Simulation summary

compound & symmetry & case & theory & remark & substitution energy [eV] \\
\hline
Mo3Zn2O8 & P6_3mc, No. 186 & lead dopant on a molybdenum site, 1 in 6 & DFT (PBEsol) & doubtful: the cells may differ in a second way, such as a distortion that only some of them made, so their differences needn't come from the stated change & 5.05 \\
Al2Fe3Si3 & P-1, No. 2 & palladium dopant on an aluminum site (13-fold site), 1 in 8 & DFT-LDA & doubtful: it includes the strain energy of another functional's geometry & 1.32 \\
ordered Ge1.5Si5.5C & P1, No. 1 & boron dopant on a carbon site (next to 4 Si), 1 in 4 & PET-OMAD-S (machine-learned potential) & - & -0.80 \\
TiVRhGa & F-43m & Cu substituting for Rh, 1 in 8 & DFT (PBEsol) & - & 2.44 \\
Al2MgO4 & I4_1/amd, No. 141 & hydrogen dopant on an oxygen site, 1 in 16 & LAK & doubtful: it includes the strain energy of another functional's geometry & 8.30 \\
stannite-type SnHgCu2Se4 & - & tantalum dopant on a tin site, 1 in 4 & HSE06 hybrid DFT & doubtful: it includes the strain energy of another functional's geometry & 0.10 \\
Mg2BaSb2 & C2/c, No. 15 & selenium dopant on an antimony site, 1 in 16 & MACE-MPA-0 (machine-learned potential) & - & -1.34 \\
Al4N3P & P3m1, No. 156 & germanium dopant on a phosphorus site, 1 in 4 & r2SCAN meta-GGA & - & 1.81 \\